Computed values

According to r²SCAN+rVV10, the potassium sodium protactinium telluride K3NaPa2Te6 (C2/m) has a DOS effective mass md* of the conduction band of 14 m0, a Nc at 300 K of 1.3e+21 cm^-3, an energy difference from the first conduction band to the next with the same spin of 0.00 eV, an effective hole mass for density of states calculations of 29 m0, an effective density of states for holes at T = 300 K of 3.9e+21 cm^-3 and a separation of the two highest valence bands in the VBM spin channel of 1.17 eV.

According to r²SCAN+rVV10, K3PaSn2Te6 (C2/m) has a DOS effective mass md* of the conduction band of 23 m0, a Nc at 300 K of 2.7e+21 cm^-3, an energy offset of the second conduction band from the first of 0.07 eV, a hole effective mass mh* of 0.86 m0, an effective hole mass for density of states calculations of 2.6 m0 and an effective density of states for holes at T = 300 K of 1e+20 cm^-3.

According to DFT-r2SCAN, half-Heusler ZrCoBi has a DOS effective mass md* of the conduction band of 3.8 m0, a Nc at 300 K of 1.9e+20 cm^-3, an energy offset of the second conduction band from the first of 0.93 eV, a hole effective mass mh* of 1.3 m0, an effective hole mass for density of states calculations of 5.5 m0 and an effective density of states for holes at T = 300 K of 3.2e+20 cm^-3.

At the r²SCAN+U level, Li1 Ni1 O4 P1 (Cmcm) shows a DOS effective mass md* of the conduction band of 8.9 m0, a Nc at 300 K of 6.7e+20 cm^-3, an energy difference from the first conduction band to the next with the same spin of 0.00 eV, a hole effective mass mh* of 1.7 m0, an effective hole mass for density of states calculations of 1.8 m0 and an effective density of states for holes at T = 300 K of 6e+19 cm^-3.

According to r²SCAN+U, the potassium chromium oxide KCr5O8 (C2/m) has a DOS effective mass md* of the conduction band of 8.4 m0, a Nc at 300 K of 6.1e+20 cm^-3, an energy difference from the first conduction band to the next with the same spin of 0.00 eV, a hole effective mass mh* of 6.0 m0, an effective hole mass for density of states calculations of 4.3 m0 and an effective density of states for holes at T = 300 K of 2.3e+20 cm^-3.

According to DFT-r2SCAN, Cl1 In1 O4 Sb2 (P4/mmm) has a DOS effective mass md* of the conduction band of 0.29 m0, a Nc at 300 K of 3.9e+18 cm^-3, an energy offset of the second conduction band from the first of 1.69 eV, a hole effective mass mh* of 0.80 m0, an effective hole mass for density of states calculations of 1.4 m0 and an effective density of states for holes at T = 300 K of 4e+19 cm^-3.

According to DFT-r2SCAN, Ce1 P2 S6 Tl1 (P2_1/c) has a DOS effective mass md* of the conduction band of 16 m0, a Nc at 300 K of 1.6e+21 cm^-3, an energy difference from the first conduction band to the next with the same spin of 0.00 eV, an energy separation to the opposite-spin conduction band minimum of 0.81 eV, an effective hole mass for density of states calculations of 19 m0 and an effective density of states for holes at T = 300 K of 2.2e+21 cm^-3.

At the DFT-r2SCAN level, Li1 O6 Sb1 Tl2 (R3) shows a DOS effective mass md* of the conduction band of 0.26 m0, a Nc at 300 K of 3.4e+18 cm^-3, an energy offset of the second conduction band from the first of 2.55 eV, a hole effective mass mh* of 3.4 m0, an effective hole mass for density of states calculations of 7.9 m0 and an effective density of states for holes at T = 300 K of 5.6e+20 cm^-3.

According to r²SCAN+U+rVV10, Br3 Cl3 V2 (P1) has a DOS effective mass md* of the conduction band of 27 m0, a Nc at 300 K of 3.5e+21 cm^-3, an energy difference from the first conduction band to the next with the same spin of 0.00 eV, a hole effective mass mh* of 5.6 m0, an effective hole mass for density of states calculations of 10 m0 and an effective density of states for holes at T = 300 K of 8.1e+20 cm^-3.

According to r²SCAN+rVV10, C11H12O3 (C2) has a DOS effective mass md* of the conduction band of 7.3 m0, a Nc at 300 K of 4.9e+20 cm^-3, an energy offset of the second conduction band from the first of 0.01 eV, a hole effective mass mh* of 8.5 m0, an effective hole mass for density of states calculations of 5.2 m0 and an effective density of states for holes at T = 300 K of 3e+20 cm^-3.

At the r²SCAN+rVV10 level, F1 H6 N1 O2 (Pnma) shows a DOS effective mass md* of the conduction band of 6.0 m0, a Nc at 300 K of 3.7e+20 cm^-3, an energy offset of the second conduction band from the first of 0.00 eV, an effective hole mass for density of states calculations of 34 m0, an effective density of states for holes at T = 300 K of 4.9e+21 cm^-3 and an energy spacing of the two uppermost valence bands of 0.00 eV.

According to r²SCAN+rVV10, the cadmium sulfide CdS (Pm-3n) has a DOS effective mass md* of the conduction band of 0.20 m0, a Nc at 300 K of 2.2e+18 cm^-3, an energy offset of the second conduction band from the first of 1.95 eV, a hole effective mass mh* of 0.77 m0, an effective hole mass for density of states calculations of 2.7 m0 and an effective density of states for holes at T = 300 K of 1.1e+20 cm^-3. In experiments on CdS (wurtzite, P63mc), the hole mass is 0.8 m_e.

At the DFT-r2SCAN level, Ba1 Ca1 O4 Si1 (P2_1/m) shows a DOS effective mass md* of the conduction band of 0.60 m0, a Nc at 300 K of 1.2e+19 cm^-3, an energy offset of the second conduction band from the first of 0.73 eV, a hole effective mass mh* of 4.5 m0, an effective hole mass for density of states calculations of 5.3 m0 and an effective density of states for holes at T = 300 K of 3e+20 cm^-3.

According to r²SCAN+rVV10, the potassium lithium gadolinium chloride K2LiGdCl6 (Fm-3m) has a DOS effective mass md* of the conduction band of 25 m0, a Nc at 300 K of 3.1e+21 cm^-3, an energy difference from the first conduction band to the next with the same spin of 0.06 eV, an energy separation to the opposite-spin conduction band minimum of 0.95 eV, a hole effective mass mh* of 2.0 m0 and an effective hole mass for density of states calculations of 7.8 m0.

According to DFT-r2SCAN, At1 Bi1 Na2 O6 (P2_1/c) has a DOS effective mass md* of the conduction band of 0.51 m0, a Nc at 300 K of 9e+18 cm^-3, an energy offset of the second conduction band from the first of 0.04 eV, a hole effective mass mh* of 1.2 m0, an effective hole mass for density of states calculations of 4.3 m0 and an effective density of states for holes at T = 300 K of 2.2e+20 cm^-3.

At the r²SCAN+U level, Mo3 O16 P3 (P-1) shows a DOS effective mass md* of the conduction band of 9.2 m0, a Nc at 300 K of 7e+20 cm^-3, an energy difference from the first conduction band to the next with the same spin of 0.16 eV, an energy separation to the opposite-spin conduction band minimum of 0.08 eV, a hole effective mass mh* of 4.5 m0 and an effective hole mass for density of states calculations of 3.0 m0.

According to r²SCAN+rVV10, Cs1 F4 O2 Re1 (P-42_1m) has a DOS effective mass md* of the conduction band of 35 m0, a Nc at 300 K of 5.2e+21 cm^-3, an energy offset of the second conduction band from the first of 0.00 eV, an effective hole mass for density of states calculations of 37 m0, an effective density of states for holes at T = 300 K of 5.7e+21 cm^-3 and an energy spacing of the two uppermost valence bands of 0.00 eV.

At the r²SCAN+rVV10 level, the strontium lanthanum silver selenide SrLaAgSe3 (Cmcm) shows a DOS effective mass md* of the conduction band of 1.0 m0, a Nc at 300 K of 2.6e+19 cm^-3, an energy offset of the second conduction band from the first of 0.16 eV, a hole effective mass mh* of 1.1 m0, an effective hole mass for density of states calculations of 1.2 m0 and an effective density of states for holes at T = 300 K of 3.4e+19 cm^-3.

At the DFT-r2SCAN level, K2CaCr2O8·2H2O (P-1) shows a DOS effective mass md* of the conduction band of 5.8 m0, a Nc at 300 K of 3.5e+20 cm^-3, an energy offset of the second conduction band from the first of 0.02 eV, a hole effective mass mh* of 9.8 m0, an effective hole mass for density of states calculations of 15 m0 and an effective density of states for holes at T = 300 K of 1.4e+21 cm^-3.

According to r²SCAN+rVV10, the Rb-Yb-Mg-Bi compound Rb2YbMgBi2 (P-4m2) has a DOS effective mass md* of the conduction band of 0.50 m0, a Nc at 300 K of 8.8e+18 cm^-3, an energy offset of the second conduction band from the first of 0.59 eV and an energy spacing of the two uppermost valence bands of 0.00 eV.

According to DFT-r2SCAN, KAlP (C2/m) has a DOS effective mass md* of the conduction band of 0.96 m0, a Nc at 300 K of 2.4e+19 cm^-3, an energy offset of the second conduction band from the first of 0.97 eV, a hole effective mass mh* of 0.52 m0, an effective hole mass for density of states calculations of 1.0 m0 and an effective density of states for holes at T = 300 K of 2.7e+19 cm^-3.

According to r²SCAN+rVV10, Cr1 Mo1 S2 Se2 (P-6m2) has a DOS effective mass md* of the conduction band of 3.7 m0, a Nc at 300 K of 1.8e+20 cm^-3, an energy difference from the first conduction band to the next with the same spin of 0.00 eV, a hole effective mass mh* of 0.93 m0, an effective hole mass for density of states calculations of 0.95 m0 and an effective density of states for holes at T = 300 K of 2.3e+19 cm^-3.

At the r²SCAN+U level, Cs2CdNiF6 (Fm-3m) shows a DOS effective mass md* of the conduction band of 0.54 m0, a Nc at 300 K of 1e+19 cm^-3, an energy difference from the first conduction band to the next with the same spin of 0.23 eV, a hole effective mass mh* of 1.2 m0, an effective hole mass for density of states calculations of 2.5 m0 and an effective density of states for holes at T = 300 K of 1e+20 cm^-3.

At the r²SCAN+rVV10 level, Yb2(C3H2O6)3·6H2O (R32) shows a DOS effective mass md* of the conduction band of 19 m0, a Nc at 300 K of 2e+21 cm^-3, an energy difference from the first conduction band to the next with the same spin of 0.00 eV, an energy separation to the opposite-spin conduction band minimum of 3.87 eV, a hole effective mass mh* of 3.3 m0 and an effective hole mass for density of states calculations of 2.7 m0.